{"compound": "rhombohedral As4 Ga7 P1 Sb2", "space_group": "R3m", "method": "PET-MAD-S 1.6 (machine-learned potential)", "shear modulus (Hill average) [GPa]": 37.88, "Young's modulus (Hill average) [GPa]": 93.98, "elastic constant C11 [GPa]": 115.5, "elastic constant C12 [GPa]": 34.97, "elastic constant C13 [GPa]": 28.51, "elastic constant C33 [GPa]": 128.2}
{"compound": "tetragonal Ge1 Ru8", "space_group": "I4/mmm", "method": "PET-OMat-S (machine-learned potential)", "shear modulus (Hill average) [GPa]": 117.4, "Young's modulus (Hill average) [GPa]": 306.2, "elastic constant C11 [GPa]": 393.9, "elastic constant C12 [GPa]": 204.2, "elastic constant C13 [GPa]": 184.4, "elastic constant C33 [GPa]": 409.3}
{"compound": "tetragonal Au4 Rh1 Sc5", "space_group": "P4/mmm", "method": "PET-OMat-S (machine-learned potential)", "shear modulus (Hill average) [GPa]": 34.32, "Young's modulus (Hill average) [GPa]": 93.19, "elastic constant C11 [GPa]": 136.2, "elastic constant C12 [GPa]": 94.56, "elastic constant C13 [GPa]": 95.79, "elastic constant C33 [GPa]": 137.6}
{"compound": "orthorhombic Al2 Pu1", "space_group": "Cmmm", "method": "PET-OMat-S (machine-learned potential)", "remark": "doubtful: it relaxed to a cell whose proportions differ from the given one's by over 8%", "shear modulus (Hill average) [GPa]": 56.11, "Young's modulus (Hill average) [GPa]": 129.0, "Poisson's ratio (Hill average)": 0.149, "longitudinal speed of sound in a polycrystal [km/s]": 4.099, "transverse speed of sound in a polycrystal [km/s]": 2.632, "elastic Debye temperature [K]": 315.1}
{"compound": "cubic Mo1 Nb1", "space_group": "Pm3̄m", "method": "PET-OMat-S (machine-learned potential)", "shear modulus (Hill average) [GPa]": 55.77, "Young's modulus (Hill average) [GPa]": 153.8, "elastic constant C11 [GPa]": 335.4, "elastic constant C12 [GPa]": 148.9, "elastic constant C44 [GPa]": 39.01, "Poisson's ratio (Hill average)": 0.379}
{"compound": "tetragonal Ag1 Al1 Co2", "space_group": "P4/mmm", "method": "MACE-MPA-0 (machine-learned potential)", "shear modulus (Hill average) [GPa]": 55.17, "Young's modulus (Hill average) [GPa]": 145.8, "elastic constant C11 [GPa]": 178.4, "elastic constant C12 [GPa]": 109.1, "elastic constant C13 [GPa]": 124.7, "elastic constant C33 [GPa]": 152.2}
{"compound": "In6AlAs2Sb5", "space_group": "Cm", "method": "SevenNet-0 (machine-learned potential)", "shear modulus (Hill average) [GPa]": 13.59, "Young's modulus (Hill average) [GPa]": 36.65, "Poisson's ratio (Hill average)": 0.349, "Vickers hardness (empirical estimate) [GPa]": 2.052, "longitudinal speed of sound in a polycrystal [km/s]": 3.341, "transverse speed of sound in a polycrystal [km/s]": 1.611}
{"compound": "tetragonal Ir1 Ru8", "space_group": "I4/mmm", "method": "SevenNet-l3i5 (machine-learned potential)", "shear modulus (Hill average) [GPa]": 99.69, "Young's modulus (Hill average) [GPa]": 271.5, "elastic constant C11 [GPa]": 489.8, "elastic constant C12 [GPa]": 199.6, "elastic constant C13 [GPa]": 288.2, "elastic constant C33 [GPa]": 413.9}
{"compound": "tetragonal Ag1 Al3 Mg4", "space_group": "P4/mmm", "method": "HSE", "remark": "doubtful: the k-mesh, or the interpolation on it, may be too coarse", "shear modulus (Hill average) [GPa]": 28.13, "Young's modulus (Hill average) [GPa]": 72.61, "elastic constant C11 [GPa]": 82.68, "elastic constant C12 [GPa]": 50.64}
{"compound": "rhombohedral Mg2 O6 Pb1 Zr1", "space_group": "R3", "method": "r²SCAN", "shear modulus (Hill average) [GPa]": 79.88, "Young's modulus (Hill average) [GPa]": 203.4, "elastic constant C11 [GPa]": 276.1, "elastic constant C12 [GPa]": 117.8, "elastic constant C13 [GPa]": 87.12}
{"compound": "Cu3AsTe4", "space_group": "I-42m", "method": "PET-MAD-S 1.6 (machine-learned potential)", "shear modulus (Hill average) [GPa]": 19.47, "Young's modulus (Hill average) [GPa]": 52.07, "elastic constant C11 [GPa]": 70.69, "elastic constant C12 [GPa]": 46.02, "elastic constant C13 [GPa]": 44.29, "elastic constant C33 [GPa]": 68.31}
{"compound": "AuSbTe", "space_group": "C2/c", "method": "PET-OMAD-S (machine-learned potential)", "remark": "doubtful: it relaxed to a cell whose proportions differ from the given one's by over 8%", "shear modulus (Hill average) [GPa]": 22.16, "Young's modulus (Hill average) [GPa]": 55.61, "Poisson's ratio (Hill average)": 0.255, "longitudinal speed of sound in a polycrystal [km/s]": 2.649, "transverse speed of sound in a polycrystal [km/s]": 1.519, "elastic Debye temperature [K]": 170.2}